First-principles data

formula  space group  system  functional  remark  result
tetragonal TiNbC<sub>2</sub>  P4/mmm  -  LDA  -  density of states within about 0.2 eV of the Fermi level 0.314 states/eV per atom; mean Fermi velocity 6.303 10⁵ m/s
orthorhombic CoNiAl<sub>2</sub>  Cmmm  +0.5% biaxial strain in the (001) plane  PW91  -  density of states within about 0.2 eV of the Fermi level 0.605 states/eV per atom
orthorhombic IrCoNiSi<sub>6</sub>  Imm2  -  PBE  -  density of states within about 0.2 eV of the Fermi level 0.274 states/eV per atom
tetragonal Mn<sub>2</sub>NiZn  P4/mmm  +2% uniaxial strain along [100]  PBEsol  -  density of states within about 0.2 eV of the Fermi level 0.724 states/eV per atom; mean Fermi velocity 3.308 10⁵ m/s; spin polarisation near the Fermi level -44.43 %; largest spin moment on one atom 3.338 μB; energy relative to the unstrained cell 0.515 meV/atom; uniaxial stress, positive in tension 0.680 GPa
orthorhombic Ta<sub>3</sub>Ga  Cmmm  on the lattice of V3Ga  r2SCAN  -  density of states within about 0.2 eV of the Fermi level 0.636 states/eV per atom; mean Fermi velocity 5.978 10⁵ m/s
δ2-MoN  -  -  PW91  -  density of states within about 0.2 eV of the Fermi level 0.477 states/eV per atom; mean Fermi velocity 6.825 10⁵ m/s
trigonal Hf<sub>2</sub>CN  P-3m1  -  PBEsol  -  density of states within about 0.2 eV of the Fermi level 0.290 states/eV per atom; mean Fermi velocity 5.486 10⁵ m/s
monoclinic In<sub>3</sub>SbSeTe<sub>5</sub>  Cm  -  PBE  doubtful  density of states within about 0.2 eV of the Fermi level 0.204 states/eV per atom
CrH2  Fm-3m  -  r2SCAN  not the ground state  density of states within about 0.2 eV of the Fermi level 0.293 states/eV per atom; mean Fermi velocity 4.529 10⁵ m/s; spin polarisation near the Fermi level 27.19 %
SiTe<sub>2</sub>  -  2D form  revPBE  -  density of states within about 0.2 eV of the Fermi level 0.431 states/eV per atom
Pd4GeSi3  Pm  +2% uniaxial strain along [100]  PBEsol  -  density of states within about 0.2 eV of the Fermi level 0.261 states/eV per atom
PdPtSTe  Pmm2  -  PBEsol  doubtful  density of states within about 0.2 eV of the Fermi level 0.170 states/eV per atom
cubic In<sub>6</sub>NBr<sub>3</sub>  Fm-3m  on the lattice of Li6NBr3  PBEsol  -  density of states within about 0.2 eV of the Fermi level 0.546 states/eV per atom
orthorhombic HfTaSi<sub>2</sub>  Pmmn  -  PBE  -  density of states within about 0.2 eV of the Fermi level 0.412 states/eV per atom
rhombohedral Ti<sub>4</sub>MoN<sub>5</sub>  R-3m  -3% uniaxial strain along [0001]  r2SCAN  -  density of states within about 0.2 eV of the Fermi level 0.424 states/eV per atom
monoclinic Ag<sub>2</sub>Cu<sub>3</sub>AuSn<sub>2</sub>  Pm  on the lattice of Ag2Cu3NiSn2  LDA  -  density of states within about 0.2 eV of the Fermi level 0.237 states/eV per atom